First-principles data

r2SCAN with HSE06 band edges run on 4H-SiC, Cu at an interstitial site (Cuᵢ) (remark: a lower state may be missing) finished: highest stable charge = 1 e, lowest stable charge = 0.00 e
HSE06 run on zinc-blende InP (space group F-43m), interstitial Al (remark: a lower state may be missing; this method missed its lab check) finished: highest stable charge = 3 e, lowest stable charge = 0.00 e
r2SCAN with HSE06 band edges run on α-Ga₂O₃ (space group R3̄c, No. 167), substitutional Au on the Ga site (Au_Ga) finished: highest stable charge = 2 e, lowest stable charge = -2 e
DD-RSH-CAM run on 1T-HfS2 (space group P-3m1), In on Hf's site (remark: a lower state may be missing; a charge may not be stable; a further charge may be stable; this method missed its lab check) finished: highest stable charge = 1 e, lowest stable charge = -1 e